Calculated properties

r2SCAN meta-GGA predicts that Ni-site Ru in L12 MnNi3 (Pm-3m) (1 in 24) (remark: doubtful) has a substitution energy of 0.86 eV.

r²SCAN+D3(BJ)-ATM gives Au substituting for Pt (next to 6 Te) in mitrofanovite Pt3Te4 (R-3m) (1 in 12) a substitution energy of 1.43 eV.

AM05 gives Hg substituting for Na in NaInGe (F-43m) (1 in 8) (remark: doubtful: it includes the strain energy of another functional's geometry) a substitution energy of 0.93 eV.

PET-OMat-S (machine-learned potential) predicts that Cr-site Mn in Cd1 Cl6 Cr1 Rb1 (P312) (1 in 6) has a substitution energy of 0.64 eV.

AM05 predicts that O-site P in As1 Ca1 O1 Sc1 (Pmma) (1 in 8) (remark: doubtful: it includes the strain energy of another functional's geometry) has a substitution energy of 6.67 eV.

HSE06 hybrid DFT gives Cd substituting for Mo (site 1 of 2) in β-MgMoO4 (C2/m) (1 in 4) (remark: doubtful: it includes the strain energy of another functional's geometry) a substitution energy of 11.38 eV.

HSE06 hybrid DFT gives Pt-site Cu (site 2 of 2) in D024 TiPt3 (P63/mmc) (1 in 24) (remark: doubtful: it includes the strain energy of another functional's geometry) a substitution energy of 0.83 eV.

r2SCAN meta-GGA gives Pd-site Zn in Pd1 Sn5 (Fmmm) (1 in 4) (remark: doubtful) a substitution energy of 1.29 eV.

PET-OMAD-S (machine-learned potential) predicts that Se-site Br in Cu2 Hf1 S2 Se1 (P-1) (1 in 4) has a substitution energy of 0.57 eV.

SOGGA predicts that Sb substituting for P in Sr4PSe2 (P21/m) (1 in 4) (remark: doubtful: it includes the strain energy of another functional's geometry) has a substitution energy of -0.09 eV.

AM05 predicts that Sr-site Ba in infinite-layer SrCuO2 (1 in 8) (remark: doubtful: it includes the strain energy of another functional's geometry) has a substitution energy of 0.62 eV.

GAM predicts that Se-site Te in Fe3 Mn1 Se4 (P-42m) (1 in 16) (remark: doubtful: it includes the strain energy of another functional's geometry) has a substitution energy of 0.47 eV.